Calculated properties

[PET-OMAD-S (machine-learned potential)] tetragonal In1 Sn3 (I4/mmm) (remark: doubtful): mixing energy relative to In and Sn in the I4/mmm structure = -2.698 meV atom⁻¹
[LDA] tetragonal In1 Sn1 (P4/mmm) (remark: doubtful: it includes the strain energy of another functional's geometry): mixing energy relative to In and Sn in the I4/mmm structure = 6.282 meV atom⁻¹